H⁺ release from aqueous [La(C₃H₂O₄)(H₂O)₈]⁺ with elimination of H₂O to form dissolved [La(C₃H₂O₄)(OH)(H₂O)₆], ligand, in any protonation state: malonate | PBE0-D3(BJ)/SMD//B3LYP-D4 with no outer waters and a literature proton hydration energy (remark: the same calculation in ωB97M-V/SMD missed its lab check; the method's mean absolute error on like measurements is 4.1 log units) | acid ionization constant (pK_a) at 25 °C 12.0
the aqueous equilibrium [Pb(C6H4O2)(H2O)2] ⇌ [Pb(C6H4O2)(OH)]⁻ + H2O + H⁺, ligand, in any protonation state: catecholate | r2SCAN-D4/SMD//B3LYP-D4 with no outer waters and a literature proton hydration energy (remark: the same calculation in ωB97M-V/SMD missed its lab check; the method's mean absolute error on like measurements is 4.0 log units) | acid ionization constant (pK_a) at 25 °C 10.9
aqueous-phase conversion of [TeO(C₂O₄)(OH)₃]⁻ to [TeO(C₂O₄)(OH)₄]²⁻ that consumes H₂O and liberates H⁺, ligand, in any protonation state: oxalate | ωB97M-V/SMD//B3LYP-D4 with 12 explicit outer waters plus a DLPNO-CCSD(T) correction found without them (remark: the same calculation in ωB97M-V/SMD missed its lab check; the method's mean absolute error on like measurements is 1.9 log units) | acid ionization constant (pK_a) at 25 °C 6.8
the aqueous equilibrium [Ga(C3H4N2)2(H2O)4]³⁺ ⇌ [Ga(C3H4N2)2(OH)(H2O)3]²⁺ + H⁺, ligand, in any protonation state: pyrazole | PBE0-D3(BJ)/SMD//B3LYP-D4 with no outer waters and a literature proton hydration energy (remark: the same calculation in ωB97M-V/SMD missed its lab check; the method's mean absolute error on like measurements is 4.1 log units) | acid ionization constant (pK_a) at 25 °C -0.9
reaction [Ca(C₂H₅O₇P₂)(H₂O)₆]⁻(aq) ⇌ [Ca(C₂H₄O₇P₂)(H₂O)₅]²⁻(aq) + H₂O + H⁺(aq), ligand, in any protonation state: 1-hydroxyethane-1,1-diphosphonate | ωB97M-V/SMD//B3LYP-D4 with 12 explicit outer waters (remark: this method missed its lab check; the method's mean absolute error on like measurements is 1.6 log units) | acid ionization constant (pK_a) at 25 °C 9.4 | standard molar Gibbs energy of reaction at 25 °C 53.6 kJ mol⁻¹
the aqueous equilibrium [Ca(C2HO4)(H2O)6]⁺ ⇌ [Ca(C2O4)(H2O)6] + H⁺, ligand, in any protonation state: oxalate | r2SCAN-D4/SMD//B3LYP-D4 with no outer waters and a literature proton hydration energy (remark: the same calculation in ωB97M-V/SMD missed its lab check; the method's mean absolute error on like measurements is 4.0 log units) | acid ionization constant (pK_a) at 25 °C 3.9
reaction [Ca(C₆H₅O₇)(H₂O)₅]⁻(aq) ⇌ [Ca(C₆H₅O₇)(OH)(H₂O)₃]²⁻(aq) + H₂O + H⁺(aq), ligand, in any protonation state: citrate | r2SCAN-D4/SMD//B3LYP-D4 with no outer waters and a literature proton hydration energy (remark: the same calculation in ωB97M-V/SMD missed its lab check; the method's mean absolute error on like measurements is 4.0 log units) | acid ionization constant (pK_a) at 25 °C 16.5
ionization of [Al(C₂H₄NO₂)(H₂O)₄]²⁺ in water to H⁺ and the conjugate base [Al(C₂H₄NO₂)(OH)(H₂O)₃]⁺, ligand, in any protonation state: glycinate | PBE0-D3(BJ)/SMD//B3LYP-D4 with no outer waters and a literature proton hydration energy (remark: the same calculation in ωB97M-V/SMD missed its lab check; the method's mean absolute error on like measurements is 4.1 log units) | acid ionization constant (pK_a) at 25 °C 1.2